First-principles data

1. Mn-Co-Pd-Ga compound MnCoPdGa [F-43m]: DFT-r2SCAN Bader volume averaged over Mn sites 10.7 Å³, Bader volume averaged over Co sites 12.7 Å³, Bader volume averaged over Pd sites 17.2 Å³, Bader volume averaged over Ga sites 12.4 Å³
2. Ca2Ti6O11N2 [Cm]: DFT-r2SCAN atomic volume 12.3 Å^3/atom
3. Na2Sr2TeO6 [C2/m]: DFT-r2SCAN magnitude of the Sr quadrupole coupling constant 69.3 MHz, max. NQR freq. (Sr) 11.4 MHz, main component V_zz of the EFG tensor at Te 1.76 ×10²¹ V/m², quadrupole asymmetry parameter for tellurium 0.28
4. manganese ruthenium germanide (MnRuGe4) [I4/mcm]: DFT-r2SCAN distance between nearest germanium atoms 2.55 Å, shortest Mn–Ru distance 2.60 Å
5. terbium antimonide (Tb5Sb3) [P63/mcm]: r2SCAN+rVV10 average QTAIM charge of Tb 1.14 e, average QTAIM charge of Sb -1.89 e
6. Mg-Zr-Rh compound MgZr2Rh [P4mm]: DFT-r2SCAN G-modulus 54.8 GPa, Young's modulus E 138 GPa, Poisson's ratio 0.26, D_calc 6.54 g/cm^3, bulk modulus B 95.5 GPa, A_U 0.35
7. NiSiAsP2 [Cm]: DFT-r2SCAN computed E_gap 0.00 eV
8. TiCoNiGa [F-43m]: DFT-r2SCAN average QTAIM charge of Ti 1.37 e, average QTAIM charge of Co -0.56 e, average QTAIM charge of Ni -0.75 e, average QTAIM charge of Ga -0.07 e
9. C12H16INO2S [P21]: r2SCAN+rVV10 shortest C–H distance 1.08 Å, distance between nearest carbon atoms 1.39 Å, shortest O–S distance 1.44 Å, shortest C–N distance 1.48 Å, shortest C–I distance 2.17 Å
10. SmRu4Sn6 [I-42m]: DFT-r2SCAN bulk modulus B_0 130 GPa
11. bismuth hafnium iridium oxide (BiHfIrO6) [P-31c]: DFT-r2SCAN maximum ρλ over the transport axes 76.8 ×10⁻¹⁶ Ω m², current spin polarization -100 %
12. CuNi2Ti3(PO4)6 [P1]: r2SCAN+U shifted to the HSE06 gap refractive index n for 589 nm light polarised at 57° to the c axis 1.78, n(589 nm) at 62° from the b axis 1.79, RI at 589 nm (vibration direction 25° from a) 1.81
13. rubidium iridium oxide (Rb4IrO4) [C2/m]: r2SCAN shifted to the HSE06 gap RI at 589 nm (vibration direction 29° from a) 1.73, n(589 nm) at 33° from the b axis 2.04, refractive index n for 589 nm light polarised at 54° to the c axis 2.05
14. Ba-Ag-Zn compound BaAg2Zn5 [Immm]: DFT-r2SCAN bare plasma frequency ω_pl 5.21 eV, RMS Fermi velocity 6.66 ×10⁵ m/s, interconnect figure of merit ρλ 13.4 ×10⁻¹⁶ Ω m², minimum plasma frequency 4.40 eV, highest plasma frequency ω_p in any direction 5.73 eV, product of resistivity and electron mean free path along the most favourable axis 10.6 ×10⁻¹⁶ Ω m²
15. Na4CoAuO5 [Cmcm]: r2SCAN+U spacing between the uppermost valence band and the next one of like spin 0.00 eV
16. Sr-Mg-Au compound SrMg3Au2 [P6/mmm]: DFT-r2SCAN bulk modulus B_0 56 GPa
17. Y-Pd-Cu compound Y5PdCu4 [P4/mmm]: DFT-r2SCAN bulk modulus B_0 79 GPa
18. lanthanum rhodium phosphide (La2Rh5P2) [P4/mmm]: DFT-r2SCAN shortest Rh–P distance 2.27 Å, shortest La–Rh distance 2.95 Å
19. Sn3AsP2 [I4/mmm]: DFT-r2SCAN average QTAIM charge of Sn 0.86 e, average QTAIM charge of As -0.74 e, average QTAIM charge of P -0.92 e
20. aluminum monoselenide [P63/mmc]: r2SCAN+rVV10 bulk-to-shear modulus ratio 1.67, v_l 3.98 km/s, sound velocity v_T (shear mode) 2.29 km/s, mean sound velocity v_m 2.55 km/s, Debye temperature 259 K, minimum lattice thermal conductivity κ_min 0.56 W/m-K
21. terbium cobalt germanide (Tb2Co3Ge5) [Ibam]: DFT-r2SCAN electronic density of states at the Fermi level N(E_F) 0.47 per eV per atom
22. rubidium lithium copper fluoride (RbLi4Cu3F12) [Im-3]: DFT-r2SCAN quadrupole asymmetry parameter for copper 0.00, magnitude of the Cu quadrupole coupling constant 92.4 MHz, max. NQR freq. (Cu) 46.2 MHz, main component V_zz of the EFG tensor at F 12.0 ×10²¹ V/m², quadrupole asymmetry parameter for fluorine 0.31
23. Ba-Ca-Sn compound BaCaSn3 [P42/mmc]: DFT-r2SCAN dip position in the reflection spectrum 480 nm, reflectance at the dip minimum 48 %
24. strontium gallium oxide (Sr2Ga2O5) [Pbca]: r2SCAN + SOC band gap E_g including spin-orbit coupling (r2SCAN) 3.75 eV